DFT results

- W₃SeS₅, 2D sheet: HSE06 (remark: doubtful: it includes the strain energy of another functional's geometry) energy of mixing from WS2 and WSe2 as such sheets 0.189 meV/atom